Calculated properties

Task: estimate the optPBE-vdW result for antimony at the selenium position (Sb$_{Se}$) (site 2 of 10) in a sheet of TiZrHf$_{3}$Se$_{10}$ (1 out of 20) (remark: doubtful).
Answer: work function 5.59 eV

Q: What does DFT-r2SCAN give for the ZnNi$_{4}$Sc$_{5}$(110) surface [P4/mmm] (4.5 Å thin film)?
A: The work function is 3.35 eV.

Task: estimate the mBEEF result for the AlPd$_{2}$Pt(101) surface [I4/mcm] (8.9 Å thin film).
Answer: work function 5.01 eV

Q: What does LDA+SOC give for the MnPdLaGe$_{2}$(100) surface [I$\bar{4}$m2] (4.2 Å thin film)?
A: The work function is 3.98 eV.

Task: estimate the BEEF-vdW result for the (101) surface of MoNi4 [I4/m] (6.0 Å film).
Answer: work function 4.97 eV

Q: What does DFT-HSE06 give for the (110) surface of Ba2Ca3Ag2 [C2/m] (8.4 Å film)?
A: The work function is 2.53 eV.

Q: What does WC give for the TaTi$_{2}$C$_{2}$N(10$\bar{1}$0) surface [P$\bar{3}$m1] (5.3 Å thin film)?
A: The work function is 3.75 eV.

Task: estimate the DFT-PBEsol result for the (100) surface of Mg2V3O8 [C2/m] (4.9 Å film).
Answer: work function 2.51 eV

Task: estimate the DFT-r2SCAN result for the CuNiCo$_{2}$(100) surface [I$\bar{4}$m2] (3.5 Å thin film).
Answer: work function 4.58 eV

Q: What does HSE12s+SOC give for a (101)-cut slab of ordered Ta$_{2}$Ge$_{0.5}$Si$_{0.5}$ (≈8 Å thick, Ge → Pd substitution at the outermost Ge sites)?
A: The work function is 4.29 eV.

Task: estimate the HSEsol result for the Ir$_{3}$Nb(0001) surface [P6$_{3}$/mmc] (8.9 Å thin film).
Answer: work function 5.59 eV

Task: estimate the DFT-PBEsol result for the InPdSr(001) surface [Pnma] (8.5 Å thin film).
Answer: work function 2.69 eV

Q: What does HISS give for the Ni$_{5}$Pd$_{2}$Pt$_{2}$(100) surface [C2/m] (5.2 Å thin film) (remark: doubtful)?
A: The work function is 4.39 eV.

Q: What does v2-sregTM give for the Ag$_{4}$Zr(110) surface [I4/m] (9.2 Å thin film)?
A: The work function is 4.45 eV.

Task: estimate the WC result for the HfTe$_{4}$(110) surface [P4/mcc] (13.8 Å thin film).
Answer: work function 4.30 eV

Q: What does DFT-HSE06 give for the (100) surface of LaPdZn2Si [Imm2] (8.5 Å film)?
A: The work function is 3.30 eV.

Q: What does DFT-PBEsol give for the IrFeLaSi$_{2}$(100) surface [I$\bar{4}$m2] (6.1 Å thin film) (remark: doubtful)?
A: The work function is 3.92 eV.

Task: estimate the vdW-DF3-opt1 result for the NbTiCN(001) surface [C2/m] (15.5 Å thin film).
Answer: work function 3.45 eV

Task: estimate the r2SCAN+rVV10 result for the PtNbSi(001) surface [Pnma] (7.4 Å thin film).
Answer: work function 4.53 eV

Q: What does DFT-r2SCAN give for the Al$_{5}$CuCo$_{4}$(101) surface [P4/mmm] (11.1 Å thin film)?
A: The work function is 4.18 eV.

Q: What does HSEsol give for a sheet of WSnS4?
A: The work function is 6.27 eV.

Q: What does DFT-PBEsol give for the CuAu$_{2}$(001) surface [I4/mmm] (5.7 Å thin film)?
A: The work function is 5.10 eV.

Task: estimate the rev-vdW-DF2 result for the VTi$_{2}$Ge$_{2}$(101) surface [P4/mbm] (7.7 Å thin film).
Answer: work function 3.97 eV

Task: estimate the DFT (LDA) result for the Pb$_{3}$Ba(0001) surface [R$\bar{3}$m] (5.7 Å thin film).
Answer: work function 2.99 eV